Computed values

Formula  Space group  System  Functional  Remark  Result
HgPBr  Cm  -  r2SCAN+rVV10  -  near-Fermi-level density of states (DOS, window half-width ≈ 0.2 eV) 0.086 states/eV per atom
HfN (hafnium mononitride)  P63/mmc  starting from the NiAs-type structure  GGA-PBEsol  -  near-Fermi-level density of states (DOS, window half-width ≈ 0.2 eV) 0.359 states/eV per atom; relative energy vs. the P63/mmc polymorph 343.1 meV/atom
NaLaAg2Zn2  Cm  -  GGA-PBEsol  -  near-Fermi-level density of states (DOS, window half-width ≈ 0.2 eV) 0.617 states/eV per atom
Ga3N2As  P3m1  -1% biaxial strain parallel to (0001)  MS2  -  near-Fermi-level density of states (DOS, window half-width ≈ 0.2 eV) 0.114 states/eV per atom
Ba2Ge2S3Se3  C2/m  -  GGA-PBEsol  -  near-Fermi-level density of states (DOS, window half-width ≈ 0.2 eV) 0.206 states/eV per atom
cubic BaMoO3  -  -  r2SCAN meta-GGA  -  near-Fermi-level density of states (DOS, window half-width ≈ 0.2 eV) 0.379 states/eV per atom
Au2PbSnTe4  I-4  -  GGA-PBEsol  doubtful  near-Fermi-level density of states (DOS, window half-width ≈ 0.2 eV) 0.277 states/eV per atom
LiZn  Pm-3m  -  GGA-PBEsol  -  near-Fermi-level density of states (DOS, window half-width ≈ 0.2 eV) 0.305 states/eV per atom; mean magnitude of the group velocity on the Fermi surface 11.08 10⁵ m/s; GH 20.53 GPa; VRH Young's modulus 52.54 GPa; Poisson's ratio (Voigt–Reuss–Hill average) 0.279; single-crystal elastic constant C11 45.73 GPa
PtPdSi  F-43m  +1.5% biaxial strain parallel to (001)  DFT-LDA  -  near-Fermi-level density of states (DOS, window half-width ≈ 0.2 eV) 0.410 states/eV per atom; mean magnitude of the group velocity on the Fermi surface 7.163 10⁵ m/s
TaMo  Cmmm  under biaxial strain of +2.25% in the (100) plane, other dimensions fixed  GGA-PBE  -  near-Fermi-level density of states (DOS, window half-width ≈ 0.2 eV) 0.782 states/eV per atom; mean magnitude of the group velocity on the Fermi surface 6.128 10⁵ m/s; E(ε) − E(0) 25.71 meV/atom; average in-plane stress (tensile positive) 10.40 GPa
L12 Fe3Ga  -  ε_[001] = -1.5%, uniaxial  GGA-PBEsol  doubtful  near-Fermi-level density of states (DOS, window half-width ≈ 0.2 eV) 0.452 states/eV per atom; spin polarization P close to the Fermi level -26.15 %
NbSiC2  P3m1  -1% biaxial strain parallel to (0001)  WC  -  near-Fermi-level density of states (DOS, window half-width ≈ 0.2 eV) 0.414 states/eV per atom
NbWSe2Te2  P3m1  -  r2SCAN+rVV10  -  near-Fermi-level density of states (DOS, window half-width ≈ 0.2 eV) 0.530 states/eV per atom
δ-TiH2  Fm-3m  -1.2% uniaxial strain along [111]  r2SCAN meta-GGA  -  near-Fermi-level density of states (DOS, window half-width ≈ 0.2 eV) 0.521 states/eV per atom; mean magnitude of the group velocity on the Fermi surface 2.059 10⁵ m/s; E(ε) − E(0) -0.778 meV/atom; axial stress under uniaxial loading (tensile positive) 1.596 GPa
TaNb3Mo2  P-3m1  +0.75% shear strain between [0001] and [1-100]  GGA-PBEsol  -  near-Fermi-level density of states (DOS, window half-width ≈ 0.2 eV) 0.847 states/eV per atom; E(ε) − E(0) 0.188 meV/atom; τ_shear 0.490 GPa
InAlNSb  Pm  -  PBE+D3(BJ)  -  near-Fermi-level density of states (DOS, window half-width ≈ 0.2 eV) 0.288 states/eV per atom
Co2PtPd  Pmmm  +1.5% biaxial strain parallel to (001)  revTPSS  -  near-Fermi-level density of states (DOS, window half-width ≈ 0.2 eV) 0.953 states/eV per atom; mean magnitude of the group velocity on the Fermi surface 3.502 10⁵ m/s; spin polarization P close to the Fermi level -63.20 %; max. atomic spin moment ms 1.941 μB
VSn2  P6422  ε_[0001] = +2.4%, uniaxial  GGA-PBE  -  near-Fermi-level density of states (DOS, window half-width ≈ 0.2 eV) 0.631 states/eV per atom; spin polarization P close to the Fermi level 22.41 %; max. atomic spin moment ms 0.772 μB
rock salt lutetium bismuthide  Fm-3m  ε_[111] = -0.8%, uniaxial  WC  -  near-Fermi-level density of states (DOS, window half-width ≈ 0.2 eV) 0.151 states/eV per atom; mean magnitude of the group velocity on the Fermi surface 7.809 10⁵ m/s; E(ε) − E(0) 0.385 meV/atom; axial stress under uniaxial loading (tensile positive) -0.536 GPa
CrN (chromium mononitride)  P-6m2  under biaxial strain of +2.4% in the (11-20) plane, other dimensions fixed  TPSS  -  near-Fermi-level density of states (DOS, window half-width ≈ 0.2 eV) 0.759 states/eV per atom; mean magnitude of the group velocity on the Fermi surface 3.153 10⁵ m/s
CsCl-type cobalt aluminide  -  -  GGA-PBE  -  near-Fermi-level density of states (DOS, window half-width ≈ 0.2 eV) 0.447 states/eV per atom; mean magnitude of the group velocity on the Fermi surface 3.164 10⁵ m/s
TaVS5  Pm  P = 3 GPa  GGA-PBE  -  near-Fermi-level density of states (DOS, window half-width ≈ 0.2 eV) 0.408 states/eV per atom
Ge2Au2Te5  P-3m1  -  RPBE  doubtful  near-Fermi-level density of states (DOS, window half-width ≈ 0.2 eV) 0.394 states/eV per atom
W4CoNi  R-3m  P = 9 GPa  GGA-PBE  -  near-Fermi-level density of states (DOS, window half-width ≈ 0.2 eV) 1.043 states/eV per atom; spin polarization P close to the Fermi level -5.53 %; max. atomic spin moment ms 0.578 μB